First-principles data

When the germanium–vacancy complex (Ge_Ga–Vac_Ga) in monoclinic gallium(III) oxide (charge -1, spin 1/2, on the Ga site with 4 O at a mean 1.84 Å and the Ga site with 4 O at a mean 1.84 Å, about Cs symmetry, nucleus: Ga with 4 O at 1.83 to 1.87 Å, 4.14 Å from the atom with the most spin, mean of 2 alike) is calculated with DD-PBE0 on HSE06 geometries (remark: this charge is never the stable one; the sign means little, as η is near 1), the CQ(⁶⁹Ga) is 16.2 MHz.

We ran DD-PBE0 on HSE06 geometries on substitutional antimony on the nitrogen site (Sb_N) in alpha-gallium(III) nitride (charge +2, spin 1, about C1 symmetry, nucleus: Ga with 3 N at 1.91 to 1.92 Å and 1 Sb at 2.44 Å, 2.44 Å from the atom with the most spin) (remark: the ground state is unsure) and found that its CQ(⁶⁹Ga) is 26.2 MHz and its site spin magnetisation (Voronoi-cell integration) is 0.021 electrons.